crystal & space group & case & method & remark & result \\
\hline
monoclinic W$_2$ZnMgO$_8$ & P2, no. 3 & +2% biaxial strain in the (001) plane, other dimensions held & PBE & - & hole mass (harmonic mean over directions) 2.483 m_e; energy relative to the unstrained cell 6.919 meV/atom; mean in-plane stress, positive in tension 4.933 GPa \\
tetragonal TiZrSr$_2$O$_6$ & I4/m, no. 87 & - & PBEsol & doubtful & electron effective mass 0.75 m_e \\
tetragonal InCuO$_2$ & P4mm, no. 99 & - & PBEsol & - & lattice constant a 3.923 Å; lattice constant c 3.105 Å; density 7.311 g/cm³; mean distance to the nearest neighbour 2.051 Å \\
BiLiCl$_4$ & - & two-dimensional (2D) nanosheet & PBE & - & electron effective mass 0.51 m_e \\